Calculated properties

- monoclinic Be₄CuAl [No. 8], neutral antisite copper on the beryllium sublattice (12-fold site), under -4.5% of biaxial strain in the (110) plane, 36-atom cell, from the pure elements: PW91 (remark: doubtful: it includes the strain energy of another functional's geometry) ΔE_f -0.13 eV
- TiSnS4 [P-3m1], neutral Sn vacancy, 24-atom cell, from the pure elements: SevenNet-0+D3(BJ) (machine-learned potential) ΔE_f 3.34 eV
- trigonal ordered Hf₀.₇₅Zr₀.₂₅S₂ [No. 164], neutral hydrogen interstitial, 36-atom cell, from the pure elements: LDA (remark: doubtful: it includes the strain energy of another functional's geometry) ΔE_f 0.41 eV
- InAlN2 [I-42d], neutral Al-on-In antisite, 32-atom cell, from the pure elements: PBEsol ΔE_f -2.47 eV
- trigonal Ta₃Nb₂VN₆ [No. 143], neutral vacancy on the niobium sublattice (6-fold site), 36-atom cell, from the pure elements: PBE ΔE_f 4.34 eV
- monoclinic ordered In₀.₆Ga₀.₄P₀.₆As₀.₄ [No. 8], neutral vacancy on the indium sublattice (next to 4 P), 30-atom cell, from the pure elements: PBEsol+D3 (remark: doubtful: it includes the strain energy of another functional's geometry) ΔE_f 4.33 eV
- tetragonal ZrSnTe [No. 129], neutral interstitial zirconium, 24-atom cell, from the pure elements: RPBE (remark: doubtful: it includes the strain energy of another functional's geometry) ΔE_f 4.70 eV
- face-centered cubic platinum, neutral nitrogen interstitial, 27-atom cell, from the pure elements: PET-OMat-S (machine-learned potential) ΔE_f 1.92 eV
- hexagonal Na₆SbBi [No. 187], neutral vacancy on the sodium sublattice (next to 1 Bi, 7 Na and 3 Sb), 24-atom cell, from the pure elements: PBE (remark: doubtful: it includes the strain energy of another functional's geometry) ΔE_f 1.16 eV
- trigonal ordered Hg₀.₅Zn₀.₅Se₀.₅Te₀.₅ [No. 156], neutral interstitial mercury, 36-atom cell, from the pure elements: r2SCAN ΔE_f 1.67 eV
- hexagonal ordered W₀.₅Mo₀.₅SSe [No. 187], neutral antisite selenium on the molybdenum sublattice, 24-atom cell, from the pure elements: LDA (remark: doubtful: it includes the strain energy of another functional's geometry) ΔE_f 5.32 eV
- hexagonal In₂ScAlO₆ [No. 187], neutral vacancy on the oxygen sublattice (next to 3 Al), 40-atom cell, from the pure elements: MACE-MPA-0+D3(BJ) (machine-learned potential) ΔE_f 5.98 eV
- hexagonal ScTaInC [No. 187], neutral oxygen interstitial, 32-atom cell, from the pure elements: MACE-MPA-0 (machine-learned potential) ΔE_f -4.13 eV
- InGa2Sb3 [P3m1], neutral Sb vacancy (next to 3 Ga and 1 In), 24-atom cell, from the pure elements: PBE+D3 ΔE_f 2.31 eV
- cubic aluminum trifluoride, neutral lithium interstitial, 32-atom cell, F-rich: SevenNet-l3i5 (machine-learned potential) ΔE_f 0.05 eV
- trigonal TiPtSe₄ [No. 164], neutral vacancy on the selenium sublattice (next to 3 Pt), 24-atom cell, from the pure elements: PBE+D3(BJ) ΔE_f 1.95 eV